Computed values

Crystal, Space group, System, Method, Remark, Result
Td-WTe₂, -, "two-dimensional crystal, 2 layers", PBE+D3(BJ), -, DOS within ~0.2 eV of EF 0.188 states/eV per atom
Ba2AgSb, Fm-3m, "(110) surface, 8.7 Å film", GGA-PBEsol, doubtful: the gap is so narrow that the bands may be crossed or inverted, calculated bandgap 0.13 eV